DFT results

1. KNaSbAsF$_{10}$ (space group P1): r2SCAN+rVV10 cell volume per atom 15 Å³ per atom
2. FeB-type YNi: r2SCAN formation energy per atom -0.4 eV atom⁻¹
3. IrPt$_3$Ge$_4$ (space group P2$_1$/m), (012) surface plane: r2SCAN surface energy γ 1.2 J/m^2
4. Li$_{23}$Nb$_8$O$_{32}$ (space group Cm): r2SCAN cell volume per atom 9 Å³ per atom
5. CaLa$_2$SnO$_6$ (space group P2$_1$/c): r2SCAN+U, scaled to measurement r2SCAN+U-derived photon energy of Mn(II) emission 1.95 eV
6. Ir2B (space group Pnnm): r2SCAN mass density 17.68 g/cm³, decomposition energy (negative if stable) 132 meV atom⁻¹, cohesive energy (E$_{coh}$) 6.88 eV atom⁻¹, N(E$_F$) 0.43 per eV per atom
7. PdSnTe (space group R3): r2SCAN formation energy per atom -0.4 eV atom⁻¹
8. Ag$_5$Au$_2$In$_5$(SO$_4$)$_{12}$ (space group P2/m), (001) surface plane: r2SCAN surface energy γ 0.3 J/m^2
9. ScZrCoAl3 (space group P-3m1), (10-11) surface: r2SCAN surface energy γ 1.8 J/m^2
10. BaIr$_2$B$_2$ (space group I4/mmm): r2SCAN+rVV10 mass density 10.30 g/cm³, decomposition energy (negative if stable) 15 meV atom⁻¹, cohesive energy (E$_{coh}$) 6.58 eV atom⁻¹, N(E$_F$) 0.23 per eV per atom
11. Sr$_5$V$_3$O$_{13}$ (space group P6$_3$/m): HSE06 maximum local moment m$_{max}$ 0.90 μ_B, magnetisation μ$_{0M}$ 0.00 T, energy change from FM to the most stable non-FM ordering -5 meV per magnetic atom
12. Al3AsP2 (space group Cmc21): HSE06 calculated VBM–CBM gap 2.6 eV